Computed values

Formula & Symmetry & System & Theory & Remark & Result \\
\hline
LaPSeSr & R3m, No. 160 & v(P)[0] defect, 28 atoms/cell & LDA & doubtful: the k-mesh, or the interpolation on it, may be too coarse & total spin magnetic moment of the cell 0.450 μ_B \\
AlCoMn₂ & F4̄3m, No. 216 & Ga(Mn) defect (next to 4 Co and 4 Mn), 1 of 16 replaced & GGA-PBEsol & doubtful & total spin magnetic moment of the cell 12 μ_B; largest on-site spin moment 2.409 μ_B \\
tetragonal LaVO4 & I41/amd & W substituting for V, 25% W & GGA-PBEsol & doubtful & total spin magnetic moment of the cell 0.404 μ_B; largest on-site spin moment 0.072 μ_B \\
CaF₈HfLi₂ & I4̄, No. 82 & Zn(Li) defect (site 2 of 2), 1 of 4 replaced & r²SCAN & - & total spin magnetic moment of the cell 1 μ_B; largest on-site spin moment 0.277 μ_B \\
InNbO₄ & P2/c, No. 13 & Zr(In) defect, 1 of 4 replaced & GGA-PBEsol & doubtful & total spin magnetic moment of the cell 0.000 μ_B; largest on-site spin moment 0.000 μ_B \\
Hg₂S₆TeZn₅ & R3m, No. 160 & Bi(S) defect (site 2 of 6), 1 of 18 replaced & HSE & doubtful & total spin magnetic moment of the cell 0.000 μ_B; largest on-site spin moment 0.043 μ_B \\
Mn₃N₂ & P4/mmm, No. 123 & C(N) defect, 1 of 16 replaced & HSE & - & total spin magnetic moment of the cell 0.253 μ_B; largest on-site spin moment 3.829 μ_B \\
ε-InSe & - & Sn(Se) defect (site 1 of 2), 1 of 16 replaced & HSE06+D3(BJ) & doubtful & total spin magnetic moment of the cell 2 μ_B; largest on-site spin moment 0.553 μ_B \\